Simulation summary

SevenNet-l3i5 (machine-learned potential) gives Ta2NbB4 [Immm] a shear modulus (Hill average) of 151.3 GPa, a Young's modulus (Hill average) of 384.4 GPa, a Poisson's ratio (Hill average) of 0.270, a longitudinal speed of sound in a polycrystal of 6.529 km/s, a transverse speed of sound in a polycrystal of 3.663 km/s and an elastic Debye temperature of 554.7 K.
PET-OMat-S (machine-learned potential) gives In2AlP2As [I-4m2] a shear modulus (Hill average) of 32.77 GPa, a Young's modulus (Hill average) of 83.58 GPa, an elastic constant C11 of 113.3 GPa, an elastic constant C12 of 26.86 GPa, an elastic constant C13 of 47.34 GPa and an elastic constant C33 of 88.49 GPa.
SevenNet-0 (machine-learned potential) predicts that Mg3HgS2Se2 [R3m] has a shear modulus (Hill average) of 15.17 GPa, a Young's modulus (Hill average) of 41.16 GPa, an elastic constant C11 of 72.87 GPa, an elastic constant C12 of 37.69 GPa, an elastic constant C13 of 31.99 GPa and an elastic constant C33 of 82.24 GPa.
SevenNet-0 (machine-learned potential) gives CaLaCu2As2 (calcium lanthanum copper arsenide) [P-3m1] a shear modulus (Hill average) of 24.55 GPa, a Young's modulus (Hill average) of 66.00 GPa, an elastic constant C11 of 127.5 GPa, an elastic constant C12 of 72.84 GPa, an elastic constant C13 of 47.52 GPa and an elastic constant C33 of 78.38 GPa.
PET-OMAD-S (machine-learned potential) gives SrMgPt2Si2 [P-3m1] a shear modulus (Hill average) of 46.06 GPa, a Young's modulus (Hill average) of 118.5 GPa, an elastic constant C11 of 199.0 GPa, an elastic constant C12 of 81.35 GPa, an elastic constant C13 of 50.20 GPa and an elastic constant C33 of 115.3 GPa.
PET-OMAD-S (machine-learned potential) predicts that 3R-AgInO2 has a shear modulus (Hill average) of 30.16 GPa, a Young's modulus (Hill average) of 83.51 GPa, a highest zone-centre vibration of the computed cell of 594.3 cm⁻¹ and a Poisson's ratio (Hill average) of 0.384.
PET-OMat-S (machine-learned potential) gives MoVC (molybdenum vanadium carbide) [P2_1/m] a shear modulus (Hill average) of 115.2 GPa, a Young's modulus (Hill average) of 295.4 GPa, a Poisson's ratio (Hill average) of 0.282, a longitudinal speed of sound in a polycrystal of 7.143 km/s, a transverse speed of sound in a polycrystal of 3.932 km/s and an elastic Debye temperature of 573.0 K.
SevenNet-l3i5 (machine-learned potential) predicts that the Zr-Mn-Co-Cu compound ZrMn3CoCu [R3m] has a shear modulus (Hill average) of 41.61 GPa, a Young's modulus (Hill average) of 114.1 GPa, a highest zone-centre vibration of the computed cell of 321.5 cm⁻¹, an energy of mixing from ZrCo4Cu and ZrMn4Cu in the F-43m structure of 13.74 meV/atom, a Poisson's ratio (Hill average) of 0.371 and a longitudinal speed of sound in a polycrystal of 4.986 km/s.
HSE gives CaRh3InGe [P-6m2] a shear modulus (Hill average) of 54.87 GPa, a Young's modulus (Hill average) of 143.8 GPa, an elastic constant C11 of 159.2 GPa, an elastic constant C12 of 83.00 GPa, an elastic constant C13 of 105.5 GPa and an elastic constant C33 of 286.6 GPa.
GGA-PBEsol gives Ga3Al3B2Sb8 [R3m] a shear modulus (Hill average) of 32.93 GPa, a Young's modulus (Hill average) of 83.34 GPa, an elastic constant C11 of 102.9 GPa, an elastic constant C12 of 36.76 GPa, an elastic constant C13 of 31.53 GPa and an elastic constant C33 of 128.7 GPa.
PET-OMat-S (machine-learned potential) gives the Hf-Cu-Al compound HfCuAl5 [P4/mmm] a shear modulus (Hill average) of 47.55 GPa, a Young's modulus (Hill average) of 122.3 GPa, an elastic constant C11 of 173.0 GPa, an elastic constant C12 of 26.32 GPa, an elastic constant C13 of 78.59 GPa and an elastic constant C33 of 150.9 GPa.
GGA-PBEsol predicts that Ga4AsSb3 [P-4m2] has a shear modulus (Hill average) of 30.69 GPa, a Young's modulus (Hill average) of 77.39 GPa, an elastic constant C11 of 97.74 GPa, an elastic constant C12 of 25.73 GPa, an elastic constant C13 of 39.10 GPa and an elastic constant C33 of 82.38 GPa.